First-principles data

* bare Mo(110), Co atom (bonded to H and 4 C, and to 3 Mo of the surface) of intact adsorbed dicobalt hexacarbonyl tert-butylacetylene, coverage 0.65 per nm²: r2SCAN+rVV10 (remark: partly dissociated, with a bond stretched by over 18%) bond length Co-H 1.60 Å, shortest bond length Co-C 1.75 Å, longest bond length Co-C 2.06 Å, shortest bond length Co-Mo (to the surface) 2.58 Å, longest bond length Co-Mo (to the surface) 2.72 Å, height above the adsorbate-free surface's top heavy atom 2.2 Å